MnS5F [P1]; HSE06; theoretical band gap 0.00 eV
Zn3Tl2Se6 [R3]; HSE06; theoretical band gap 0.78 eV
ZnAl3 (010) surface [C2/m], thickness t = 4.2 Å; PBEsol; mean distance to the nearest neighbour 2.756 Å; distance between the film's outermost nuclei 2.821 Å; shortest distance between two atoms 2.648 Å
δ′-dititanium nitride (101) surface, thickness t = 11.2 Å; HSE06; theoretical band gap 0.00 eV
In2CuMnS4 [I-42m], substitutional aluminum on the manganese site (Al(Mn)), substitution level 1/4; HSE06 (remark: doubtful: it includes the strain energy of another functional's geometry); substitution energy 0.79 eV
magnesium boron nitride [P6_3/m], neutral boron self-interstitial (B(i)), 28-atom simulation cell, with respect to the elemental phases; PET-OMat-S+D3(BJ) (machine-learned potential); formation energy 3.38 eV
Sc2IrPt [P4/mmm], (110) surface, 6.8 Å film; r2SCAN; mean distance to the nearest neighbour 2.733 Å; distance between the film's outermost nuclei 4.629 Å; shortest distance between two atoms 2.649 Å
Ti2RuNiGe2 [Pmn2_1]; r2SCAN; volume 14.5 Å³/atom
Au2AgIn [I-4m2]; PET-OMAD-S (machine-learned potential); lowest optical phonon at the zone centre (negative if imaginary) 66.17 cm⁻¹
shcherbinaite (vanadium pentoxide), (100) facet, thickness t = 5.3 Å; HSEsol; ionization energy 9.45 eV
HgGa4Sb4Te [R3m], substitutional bismuth on the antimony site (Bi(Sb)) (site 3 of 4), substitution level 1/16; r2SCAN; substitution energy 0.45 eV
CaMg2Au2 [P4/mmm], neutral magnesium antisite on the gold site (Mg(Au)), 30-atom simulation cell, with respect to the elemental phases; optPBE-vdW (remark: doubtful: it includes the strain energy of another functional's geometry); formation energy 1.58 eV
Sr9LaPd4In2 [C2/m], well-separated dopants; HSE06; density of states within about 0.4 eV of the Fermi level 0.483 states/eV per atom
SnGe10Si [Cm], neutral germanium vacancy (V(Ge)) (site 5 of 10), 36 atoms/cell; r2SCAN (remark: doubtful: a label or description may not fit the structure that was computed); mean outward shift of the defect site's first shell of neighbours -0.589 Å; largest shift of a host atom 2.091 Å
BaMg11Zn [P-1], neutral zinc antisite on the magnesium site (Zn(Mg)) (next to 8 Mg and 2 Zn), 26-atom simulation cell, with respect to the elemental phases; MACE-MPA-0 (machine-learned potential); formation energy -0.15 eV
zirconium diselenide [P-6m2]; rev-vdW-DF2; density of states within about 0.4 eV of the Fermi level 0.335 states/eV per atom
monoclinic indium niobate, substitutional nickel on the indium site (Ni(In)), substitution level 1/4; vdW-DF2 (remark: doubtful: it includes the strain energy of another functional's geometry); substitution energy 2.98 eV
Ba2Au3Ge [Pmm2], Pd substituting for Au (next to 3 Au), 16.7% Pd; HSE06; density of states within about 0.4 eV of the Fermi level 0.400 states/eV per atom
chalcopyrite AgGaSe2 [I-42d]; r²SCAN+D3(BJ); theoretical widest gap near the Fermi level 0.842 eV; theoretical gap between filled and empty levels 0.842 eV; vs experiment: band gap = 1.83 eV (direct)
Nb4SnAuC2 [C2/m]; PBEsol (remark: doubtful: the cell and its end members may not have kept one structure); energy of mixing from Nb2AuC and Nb2SnC in the P63/mmc structure -48.59 meV/atom
Ba6Pd2Zn (11-20) surface [P-31m], thickness t = 7.9 Å; r2SCAN; work function 2.17 eV
Sr11LuO24 [Amm2]; HISS (remark: doubtful); theoretical widest gap near the Fermi level 3.995 eV
Ag2CdGeSe2Te2 [Fmm2]; PBEsol; lattice constant a 8.517 Å; lattice constant b 8.755 Å; lattice constant c 12.18 Å; density 5.954 g/cm³; mean distance to the nearest neighbour 2.546 Å; shortest distance between two atoms 2.427 Å
elpasolite Rb2NaNiF6 (110) surface, thickness t = 11.8 Å; HSEsol (remark: doubtful: the result may owe much to the strain of another method's geometry); theoretical band gap 0.78 eV
Ir4RhAl5 [P4/mmm]; PET-OMat-S (machine-learned potential) (remark: without LO-TO splitting); highest zone-center phonon frequency 410 cm-1
Hf2VN2 [C2/m]; r2SCAN; bulk modulus 232 GPa
Ca5CoO6 [C2/m], substitutional nitrogen on the oxygen site (N(O)) (site 2 of 2), substitution level 1/18; PBEsol (remark: doubtful); theoretical widest gap near the Fermi level 0.380 eV
WMo3ReS10 [Cm]; r²SCAN+D3(BJ); mean spacing of the layers 6.120 Å
Sc6Sb5Te [C2/m]; PBEsol; formation energy -1.04 eV/atom
tin sesquioxide [C2/m], nanosheet, 2-layer; r²SCAN+D3(BJ)-ATM; ionization energy 5.46 eV
Y8Ge5S [I-4], Sb substituting for Ge (site 2 of 2), 1 in 10; BEEF-vdW (remark: doubtful: it includes the strain energy of another functional's geometry); substitution energy -0.11 eV
InGeO3 (10-10) surface [P-31m], thickness t = 13.9 Å; HSE06; theoretical band gap 2.53 eV